First-principles data

r²SCAN+U gives BiCuTeO6 [No. 102] a field gradient Vzz (Bi) of 15.1 ×10²¹ V/m², a field gradient's asymmetry (Bi) of 0.81, a quadrupole coupling size (Bi) of 154 MHz, a highest NQR line (Bi) of 24.2 MHz, a field gradient Vzz (Cu) of 27.2 ×10²¹ V/m² and a field gradient's asymmetry (Cu) of 0.13.

DFT-r2SCAN gives Y2IrCu3Ga4 [No. 115] a mean Bader basin volume (Y) of 15.7 Å³, a mean Bader basin volume (Ir) of 23.5 Å³, a mean Bader basin volume (Cu) of 16.1 Å³ and a mean Bader basin volume (Ga) of 16.5 Å³.

r²SCAN+rVV10 predicts that CsK2CeCl8 [No. 10] has a volume of 29 Å³/atom.

DFT-r2SCAN predicts that Na3PtGa3O8 [No. 166] has a hole mass (in the ab plane) of 4.6 m_e.